DFT results

formula	space group	system	functional	remark	result
NbN	P-6m2, no. 187	-	r2SCAN	-	mean Bader charge of Nb 1.58 e; mean Bader charge of N -1.58 e
polar orthorhombic HfO<sub>2</sub> (space group Pca2_1) with 3.12% of the cations replaced by Ba and 6.25% by Nb	-	stress-free, Hf<sub>29</sub>Nb<sub>2</sub>BaO<sub>64</sub> SQS supercell, one configuration	r2SCAN+rVV10	-	mean Bader charge of Nb 2.88 e; mean Bader charge of Hf 2.73 e; mean Bader charge of Ba 1.54 e; mean Bader charge of O -1.35 e
Pbca Hf<sub>0.5</sub>Zr<sub>0.5</sub>O<sub>2</sub> with 12.5% Nb on the cation sublattice and 3.12% of the cation sites left vacant for charge compensation	-	stress-free, Zr<sub>14</sub>Hf<sub>13</sub>Nb<sub>4</sub>O<sub>64</sub> SQS supercell, one configuration	r2SCAN+rVV10	-	mean Bader charge of Nb 2.86 e; mean Bader charge of Hf 2.73 e; mean Bader charge of Zr 2.69 e; mean Bader charge of O -1.32 e
Nb,N-codoped polar orthorhombic Hf<sub>0.5</sub>Zr<sub>0.5</sub>O<sub>2</sub> (Pca2₁) with Nb on 12.5% of cation sites and N on 6.25% of anion sites	-	stress-free, Hf<sub>14</sub>Zr<sub>14</sub>Nb<sub>4</sub>O<sub>60</sub>N<sub>4</sub> SQS supercell, one configuration	r2SCAN+rVV10	-	mean Bader charge of Nb 2.76 e; mean Bader charge of Hf 2.72 e; mean Bader charge of Zr 2.68 e; mean Bader charge of O -1.34 e; mean Bader charge of N -1.55 e
Ca/Nb co-doped tetragonal HfO<sub>2</sub> (P42/nmc) with 3.12% Ca and 6.25% Nb on the cation sites	-	stress-free, Hf<sub>29</sub>Nb<sub>2</sub>CaO<sub>64</sub> SQS supercell, one configuration	r2SCAN+rVV10	the tetragonal cell is distorted, and is tetragonal only on average	mean Bader charge of Nb 2.87 e; mean Bader charge of Hf 2.74 e; mean Bader charge of Ca 1.59 e; mean Bader charge of O -1.36 e
monoclinic (P21/c) ZrO2 with Ba on 3.12% of the cation sites and Nb on 6.25% of the cation sites	-	stress-free, one quasi-random Zr29Nb2BaO64 cell	r2SCAN+rVV10	-	mean Bader charge of Nb 2.88 e; mean Bader charge of Zr 2.68 e; mean Bader charge of Ba 1.54 e; mean Bader charge of O -1.33 e
Nb,N-codoped monoclinic ZrO<sub>2</sub> (P21/c) with Nb on 3.12% of cation sites and N on 1.56% of anion sites	-	stress-free, Zr<sub>31</sub>NbO<sub>63</sub>N SQS supercell, one configuration	r2SCAN+rVV10	-	mean Bader charge of Nb 2.77 e; mean Bader charge of Zr 2.68 e; mean Bader charge of O -1.34 e; mean Bader charge of N -1.59 e
tetragonal (P42/nmc) Hf<sub>0.5</sub>Zr<sub>0.5</sub>O<sub>2</sub>:Nb,N with Nb at a cation-site fraction of 6.25% and N at an anion-site fraction of 3.12%	-	stress-free, Hf<sub>15</sub>Zr<sub>15</sub>Nb<sub>2</sub>O<sub>62</sub>N<sub>2</sub> SQS supercell, one configuration	r2SCAN+rVV10	-	mean Bader charge of Nb 2.73 e; mean Bader charge of Hf 2.74 e; mean Bader charge of Zr 2.69 e; mean Bader charge of O -1.35 e; mean Bader charge of N -1.57 e